hydroxylated monoclinic HfO2(-111), with 2.3 terminal OH and 2.3 bridging OH per nm², surface O atom (bonded to 3 Hf, and to Mo of the adsorbate; 1.2 Å below the adsorbate-free surface's top heavy atom) beside intact adsorbed Mo(NtBu)2(NMe2)2, coverage 0.57 per nm² / r2SCAN on r2SCAN+rVV10 geometries / net Bader charge of the oxygen atom in the ground state -1.34 e / net Bader charge of the core-ionized oxygen atom, core-hole charge included -0.83 e